| Compound | Symmetry | System | Functional | Remark | Result |
|---|---|---|---|---|---|
| gaseous NHEt | - | name: ethylaminyl radical | binary-encounter-Bethe (BEB) theory on Hartree-Fock orbitals with an ωB97M-V threshold | its ionization threshold is unsure | peak electron-impact total ionization cross section (TICS) 7.46 Å² |
| monoclinic hafnium dioxide | - | arsenic replacing hafnium, total magnetization (μB): 0 for q = -3, 1 for q = -4 | HISS | one charge is never the lowest (negative U); the same atoms are lower as another defect; it has rearranged away from the named sites | ΔQ (-3/-4) 11.94 amu^½ Å; largest atom displacement on changing charge state, -3/-4 1.32 Å |
| fragmentation of an isolated RuI(CO)4 molecule into RuI(CO)3⁻ and CO upon electron attachment | - | - | r2SCAN-D4//ωB97X-D3(BJ) | not checked against measurements | thermodynamic threshold (T = 0 K) -1.63 eV |
| amorphous InGaZnO4 | - | O atom (bonded to 3 Ga at 1.78 to 1.92 Å), no defects, quench #3 | LAK on r2SCAN geometries | such values missed their lab check; a learned potential made the glass | C_Q(¹⁷O) 4.63 MHz |
| amorphous In-Ga-Zn-O (In:Ga:Zn = 2:1:1) | - | O atom (bonded to 4 In; 3.79 Å from the defect) at an O vacancy holding one H (charge -1; as H on metal; the missing O was bonded to 3 In and 1 Zn; nearest metals In at 2.0 Å, In at 2.1 Å, Zn at 2.3 Å, In at 2.5 Å and Zn at 3.3 Å) | DFT-r2SCAN | not checked against measurements; a learned potential made the glass; it may ionize in a larger cell; metals trap two of the electrons, and in HSE06 such forms are almost never as stable as charge +1; includes a lasting rearrangement of the glass; without the cell's charged background, about 0.2 eV higher per unit of positive charge; with the core hole its sign may differ | O 1s XPS binding energy shift (initial-state approximation) referenced to the mean of all O sites in the defect-free film 0.00 eV; initial-state O 1s core-level binding energy shift relative to the same atom in the defect-free structure 0.18 eV |
| isolated neutral K–Cr atom pair | - | different orbitals for different spins, lowest state found | scalar-relativistic r2SCAN | - | N_α − N_β at R = 1.8 Å 5; N_α − N_β at R = 2 Å 5; N_α − N_β at R = 2.2 Å 5; N_α − N_β at R = 2.4 Å 5; N_α − N_β at R = 2.6 Å 5 |
| HfSiO4 | I41/amd | interstitial H next to interstitial H, charge -1, spin 1/2, about C2 symmetry, nucleus: Hf with 8 O at 2.11 to 2.31 Å, 3.1 Å from the atom with the most spin, mean of 2 alike | DFT-HSE06 | this charge is never the stable one; the isotropic part lacks core polarization | ¹⁷⁷Hf A-tensor eigenvalue of smallest magnitude 6.46 MHz; intermediate-magnitude principal value of the ¹⁷⁷Hf hyperfine tensor 6.79 MHz; ¹⁷⁷Hf A-tensor eigenvalue of largest magnitude 7.56 MHz |
| SiC | P63mc | Bi on Si's site at the single Shockley stacking fault (3,1) on (0001), 4H polytype, Zhdanov numbers counted towards the Si face, charge +1 | r2SCAN (VASP) | - | Bader charge of Bi at the site nearest the fault plane 1.3 e; minimum Bi–C separation for the site nearest the fault plane 2.136 Å; off-center displacement of Bi at the site closest to the fault plane 0.00 Å; bismuth Bader net charge away from the fault (bulk-like site) 1.3 e; shortest Bi–C bond length far from the fault 2.139 Å; off-center displacement of Bi far from the fault 0.00 Å |
| amorphous GaZnO_x (Ga/Zn = 1/5) | - | O atom (bonded to 1 Ga and 3 Zn; 3.28 Å from the defect) at an O vacancy (charge 0; the missing O was bonded to 4 Zn; nearest metals Zn at 1.4 Å, Zn at 1.9 Å, Zn at 1.9 Å, Ga at 3.3 Å and Zn at 3.5 Å) | HSE06 on r2SCAN geometries | such values missed their lab check; a learned potential made the glass | C_Q(¹⁷O) 2.47 MHz |
| diamond cubic Si | Fd-3m | Bi on Si's site next to interstitial C, charge +1, Cs symmetry | PBEsol at r2SCAN's lattice | - | average C–Si bond length (2 bonds of the defect C, 64-site supercell, single k-point) 1.761 Å |
| cubic yttrium(III) oxide | Ia-3 | oxygen-site vacancy, total magnetization (μB): 0 for q = +2, 1 for q = +1 | DFT-r2SCAN | this method missed its lab check | (2+/+) defect level above the top of the valence band 2.25 eV; (2+/+) defect level below the bottom of the conduction band 2.42 eV |
| ferroelectric Pca2_1 Hf0.5Zr0.5O2(001) film sandwiched between W(110) electrodes under short-circuit conditions | - | 8 cation planes thick, ordered alloy, bcc W strained to fit the film, abrupt single-domain model, polarization counted from cubic fluorite, with 1 O added for each outermost cation at its top interface, at the bottom electrode | r2SCAN+rVV10 | this method missed its lab check; includes any change in the interface's bonding | change in the interfacial barrier E_C − E_F on ferroelectric switching (P away from minus toward the electrode) -0.43 eV; change in electron Schottky barrier height on polarization reversal, scaled to a thick film (P away from minus toward the electrode) -0.44 eV; effective screening length λ_eff -0.036 Å |
| InAl7N8 | Cm | silicon interstitial, ordered alloy | G₀W₀@r2SCAN + r2SCAN relaxation energies | a lower state may be missing; not converged with the cell's size; the host's gap may be too narrow; not checked against measurements | (0/-) defect level above the top of the valence band 3.82 eV |
| zinc blende aluminium phosphide | - | silicon replacing phosphorus | DD-RSH-CAM | this method missed its lab check | (+/0) defect level above the top of the valence band 0.35 eV; (+/0) defect level below the bottom of the conduction band 2.14 eV; (0/-) defect level above the top of the valence band 0.87 eV; (0/-) defect level below the bottom of the conduction band 1.62 eV |
| gaseous ZnHPh⁺ | - | doublet, cation of: hydrido(phenyl)zinc | ωB97X-D3(BJ) | - | zero-point vibrational energy 2.590 eV |
| MeOH adsorbed on β-Si3N4(0001) with 6.0 OH and 6.0 NH per nm² | - | coverage 0.67 per nm², intact | rev-vdW-DF2//r2SCAN+rVV10 | not checked against measurements; the surface is metastable, as it has a lower form | E_ads (negative for stable adsorption) -0.67 eV |
| CH3C(CH2)(CH3)N* on Si-terminated TaSi2(10-12) | - | - | optB88-vdW//rev-vdW-DF2 | the same calculation in rev-vdW-DF2 missed its lab check | formation energy relative to CH4(g), NH3(g) and H2(g) 1.45 eV |
| wurtzite AlN containing 25 at.% scandium relative to total cations | - | (0001)-oriented film at +2% biaxial strain, single Al36Sc12N48 special quasirandom structure | r2SCAN+rVV10 | - | mass per unit volume 3.309 g/cm3; effective polar phonon frequency normal to the c axis 604 cm-1; effective IR-active phonon frequency for E ∥ c 479 cm-1 |
| gaseous PBr2 | - | name: phosphorus dibromide | binary-encounter-Bethe (BEB) theory on Hartree-Fock orbitals with an ωB97M-V threshold | not checked against measurements | peak electron-impact total ionization cross section (TICS) 11.3 Å²; electron energy at the peak of the ionisation cross section 61 eV |
| V(OH) → V + OH (gas phase) | - | - | PBE0-D3(BJ)//ωB97X-D3(BJ) | not checked against measurements; a ground state's spin is unsure | BDE at 0 K 4.71 eV |
| phosphosilicate glass with one P to eight Si (modelled as Si32P4O74) | - | reaction P-O + HF → P-F + H-O of one molecule with one P-O bond, at one 1.55 Å bond picked as typical, with the attacked P bonded to 4 O, and the leaving O to 1 P and 1 Si at an angle of 147° to the bond | rev-vdW-DF2 on r2SCAN+rVV10 geometries | not checked against measurements; the glass is a bond-switching model | ΔE(free molecule + empty glass → pre-reaction complex) -0.50 eV |
| bare, unpassivated (110) RuAl | - | C atom (bonded to 3 C, and to Ru of the surface) of intact adsorbed Ru(EtCp)2, θ = 1.00 nm⁻² | RPBE ΔSCF on r2SCAN+rVV10 geometries | its lab check passed, but had no case like this; partly dissociated, with a bond stretched by over 18%; at best metastable, as a reacted form is lower | C 1s binding energy (referenced to the Fermi level, calibrated to one measured line) 284.35 eV |
| Si–Ge bond oxidation in Si(OH)3-GeH3 (SiGe cluster model) by aqueous H2O2 | - | with 3 extra water molecules treated explicitly, 1 mol L⁻¹ etchant, oxidation via a multistep mechanism | PBE0-D3(BJ)/SMD//B3LYP-D4 | this method missed its lab check; the change with temperature is unreliable; ωB97M-V's barriers for Ge and SiGe are far above those from measured etch rates | log10 of the per-bond transition state theory rate in s⁻¹ at 80 °C in 1 M etchant -0.5 |
| wurtzite GaN with Nd on 25% of the cation sites | - | stress-free, one quasi-random Ga36Nd12N48 cell, single domain | DFT-HSE06 | not checked against measurements | elastic constant C11 241 GPa; elastic constant C12 116 GPa; elastic constant C13 106 GPa; elastic constant C33 256 GPa; elastic constant C44 63 GPa |